G0W0 from r2SCAN gives chalcopyrite SnBeAs2 (start: r²SCAN) a lowest direct E_g^QP (G0W0 from r2SCAN) of 1.73 eV and a G₀W₀/r²SCAN gap difference E_g(direct) − E_g(fundamental) of 0.21 eV.